Compound & Symmetry & Functional & V/N [Å3/atom] \\
\hline
CdAs$_2$ & P4$_3$2$_1$2, no. 96 & HSE06 hybrid DFT & 27.6 \\